crystal & case & theory & remark & log10 of the relative uptake rate on Mo(110) versus Ta$_2$O$_5$ at 250 °C \\
\hline
pristine Mo(110) compared to a-Ta$_2$O$_5$ with a surface OH density of 4.7 per nm² & initial uptake of MoO2Cl2 after the inhibitor bis(dimethylamino)dimethylsilane (100 Pa; a layer with a one-molecule gap in each cell wherever it stays), P$_{prec}$ = 10 Pa & transition-state theory on optB88-vdW//r2SCAN+rVV10 (no better than guessing on published processes) & r2SCAN+rVV10 missed its lab check on sticking probabilities; first steps on ideal surfaces, not a film's selectivity; one patch of a glass that a learned potential made; the slab has a lower form; this approach missed its lab check on selectivity; uptake on Mo(110) is rough & 3.2 \\